First-principles data

## tetragonal calcium yttrium selenide (CaYSe₂) (P4/mmm)
optB88-vdW results
mean atomic volume: 24.8 Å³ per atom